First-principles data

Formula  Symmetry  System  Method  Remark  FWHM at 300 K of the luminescence from hole capture by a centre of charge 0 [eV]
ordered In0.25Al0.75P  P-43m  Ru at an interstitial site (Ru_i), chemically ordered alloy  HSE06  a lower state may be missing; this method missed its lab check on levels  0.29